Simulation summary

With DD-PBE0 on HSE06 geometries, we obtain for an oxygen–zirconium defect pair (O_N–Zr_Al) in w-AlN (charge 0, spin 1, about Cs symmetry, nucleus: Al with 4 N at 1.87 to 1.91 Å, 2.9 Å from the atom with the most spin, mean of 2 alike) (remark: the ground state is unsure; the isotropic part lacks core polarization) an isotropic hyperfine parameter a for ²⁷Al of 6.53 MHz and a ²⁷Al dipolar hyperfine coupling b (A∥ = a_iso + 2b) of 0.69 MHz. Calculations on an yttrium–zinc defect pair (Y_Al–Zn_Al) in α-Al2O3 (R-3c) (charge +2, spin 3/2, about C1 symmetry, nucleus: Al with 6 O at 1.83 to 2.00 Å, 1.91 Å from the atom with the most spin) with r2SCAN on HSE06 geometries (remark: the ground state is unsure; the isotropic part lacks core polarization) yield an isotropic hyperfine parameter a for ²⁷Al of -7.15 MHz and a ²⁷Al dipolar hyperfine coupling b (A∥ = a_iso + 2b) of 0.29 MHz.